At the PBE0-D3(BJ) level, the gas-phase reaction GeMe → Ge + Me shows a Ge-C bond length to the leaving ligand in the reactant of 1.985 Å, a summed Wiberg-Mayer bond order to the departing ligand of 1.01, a relaxed bond force constant k_relaxed for the bond that dissociates of 211 N/m, a QTAIM charge of the leaving ligand in the reactant of -0.43 e and a vertical bond dissociation energy, electronic energy only of 297 kJ mol⁻¹.
According to PBE0-D3(BJ), the gas-phase reaction GeMe3(OtBu) → GeMe2(OtBu) + Me has a Ge-C bond length to the leaving ligand in the reactant of 1.950 Å, a summed Wiberg-Mayer bond order to the departing ligand of 0.88, a relaxed bond force constant k_relaxed for the bond that dissociates of 254 N/m, a QTAIM charge of the leaving ligand in the reactant of -0.39 e and a vertical bond dissociation energy, electronic energy only of 372 kJ mol⁻¹.
At the PBE0-D3(BJ) level, the gas-phase reaction GeMe3(iBu) → GeMe3 + iBu shows a Ge-C bond length to the leaving ligand in the reactant of 1.965 Å, a summed Wiberg-Mayer bond order to the departing ligand of 0.89, a relaxed bond force constant k_relaxed for the bond that dissociates of 244 N/m, a QTAIM charge of the leaving ligand in the reactant of -0.38 e and a vertical bond dissociation energy, electronic energy only of 362 kJ mol⁻¹.
According to PBE0-D3(BJ), the gas-phase reaction GeMe3Cl → GeMe2Cl + Me has a Ge-C bond length to the leaving ligand in the reactant of 1.938 Å, a summed Wiberg-Mayer bond order to the departing ligand of 0.91, a relaxed bond force constant k_relaxed for the bond that dissociates of 266 N/m, a QTAIM charge of the leaving ligand in the reactant of -0.36 e and a vertical bond dissociation energy, electronic energy only of 374 kJ mol⁻¹.
According to PBE0-D3(BJ), the gas-phase reaction GeMe2(NMe2)2 → GeMe(NMe2)2 + Me has a Ge-C bond length to the leaving ligand in the reactant of 1.948 Å, a summed Wiberg-Mayer bond order to the departing ligand of 0.87, a relaxed bond force constant k_relaxed for the bond that dissociates of 255 N/m, a QTAIM charge of the leaving ligand in the reactant of -0.39 e and a vertical bond dissociation energy, electronic energy only of 368 kJ mol⁻¹.
According to PBE0-D3(BJ), the gas-phase reaction GeMe3(OiPr) → GeMe2(OiPr) + Me has a Ge-C bond length to the leaving ligand in the reactant of 1.947 Å, a summed Wiberg-Mayer bond order to the departing ligand of 0.88, a relaxed bond force constant k_relaxed for the bond that dissociates of 257 N/m, a QTAIM charge of the leaving ligand in the reactant of -0.39 e and a vertical bond dissociation energy, electronic energy only of 374 kJ mol⁻¹.
According to PBE0-D3(BJ), the gas-phase reaction GeMe3(CH2tBu) → GeMe3 + CH2tBu has a Ge-C bond length to the leaving ligand in the reactant of 1.969 Å, a summed Wiberg-Mayer bond order to the departing ligand of 0.89, a relaxed bond force constant k_relaxed for the bond that dissociates of 239 N/m, a QTAIM charge of the leaving ligand in the reactant of -0.38 e and a vertical bond dissociation energy, electronic energy only of 362 kJ mol⁻¹.
At the PBE0-D3(BJ) level, the gas-phase reaction GeMe3(CF3) → GeMe3 + CF3 shows a Ge-C bond length to the leaving ligand in the reactant of 2.009 Å, a summed Wiberg-Mayer bond order to the departing ligand of 0.80, a relaxed bond force constant k_relaxed for the bond that dissociates of 228 N/m, a QTAIM charge of the leaving ligand in the reactant of -0.53 e and a vertical bond dissociation energy, electronic energy only of 360 kJ mol⁻¹.
At the PBE0-D3(BJ) level, the gas-phase reaction GeHMe3 → GeHMe2 + Me shows a Ge-C bond length to the leaving ligand in the reactant of 1.950 Å, a summed Wiberg-Mayer bond order to the departing ligand of 0.93, a relaxed bond force constant k_relaxed for the bond that dissociates of 259 N/m, a QTAIM charge of the leaving ligand in the reactant of -0.39 e and a vertical bond dissociation energy, electronic energy only of 376 kJ mol⁻¹.
According to PBE0-D3(BJ), the gas-phase reaction Ge(nPr)4 → Ge(nPr)3 + nPr has a Ge-C bond length to the leaving ligand in the reactant of 1.961 Å, a summed Wiberg-Mayer bond order to the departing ligand of 0.89, a relaxed bond force constant k_relaxed for the bond that dissociates of 246 N/m, a QTAIM charge of the leaving ligand in the reactant of -0.39 e and a vertical bond dissociation energy, electronic energy only of 362 kJ mol⁻¹.
According to PBE0-D3(BJ), the gas-phase reaction GeMe3(nBu) → GeMe3 + nBu has a Ge-C bond length to the leaving ligand in the reactant of 1.959 Å, a summed Wiberg-Mayer bond order to the departing ligand of 0.89, a relaxed bond force constant k_relaxed for the bond that dissociates of 250 N/m, a QTAIM charge of the leaving ligand in the reactant of -0.39 e and a vertical bond dissociation energy, electronic energy only of 361 kJ mol⁻¹.